First-principles data

We ran r2SCAN on hexagonal FrMnF$_{3}$ [P6$_{3}$/mmc, no. 194] and found that its heat of formation is -2.89 eV per atom.
We ran r2SCAN on MgCuAu8 [P4/m] and found that its magnetic moment per atom is 0.00 μ_B/atom.
We ran r2SCAN+U on Cd2VO4 [P42/ncm] and found that its calculated min. direct gap is 1.19 eV.
We ran r2SCAN+U on rhombohedral MnCl$_{3}$ [R$\bar{3}$c, no. 167] and found that its calculated energy gap is 0.00 eV.
When anticotunnite Li$_{2}$S is calculated with r2SCANh, the calculated min. direct gap is 5.35 eV and the density is 1.77 g/cm³. When Li2S (fluorite, Fm-3m) is measured, the density is 1.63 g/cm³ (X-ray).
We ran r2SCAN on Li2AuGa [F-43m] and found that its density is 7.93 g/cm³, its decomposition energy (negative if stable) is -27 meV/atom, its energy of cohesion is 2.88 eV per atom and its Fermi-level density of states is 0.28 per eV per atom.
When ThI3F [C2/m] is calculated with rev-vdW-DF2, the V/N is 35.6 Å^3/atom.
When NaBiO3 [Fd-3m] is calculated with r2SCAN, the magnetic moment per atom is 0.00 μ_B/atom.
We ran r2SCAN on rhombohedral Ta$_{3}$Nb$_{3}$Au$_{2}$ [R32, no. 155] (remark: the magnetic order is undecided) and found that its highest magnetic moment on any atom is 0.15 μ_B, its spontaneous magnetization is 0.11 T, its Fermi-level spin polarization magnitude is 17 % and its ferromagnetic stabilization energy relative to the lowest competing magnetic order is 2 meV per magnetic atom.
When rhombohedral Rb$_{3}$Au$_{3}$Bi$_{2}$ [R$\bar{3}$m, no. 166] is calculated with r2SCAN+rVV10, the V/N is 33.0 Å^3/atom.
When rhombohedral Pr$_{2}$BeMnO$_{6}$ [R$\bar{3}$, no. 148] is calculated with r2SCAN, the density is 7.02 g/cm³ and the decomposition energy (negative if stable) is 31 meV/atom.
When hexagonal Zr$_{3}$V$_{2}$Ge$_{3}$B [P6$_{3}$/mcm, no. 193] is calculated with a learned potential, which relaxed it where DFT didn't, the volume from machine-learning force field relaxation without DFT refinement is 15.62 Å^3/atom, the formation energy of the structure optimised solely with a machine-learnt potential is -0.770 eV per atom and the energy relative to competing phases after MLIP-only relaxation is 45 meV/atom.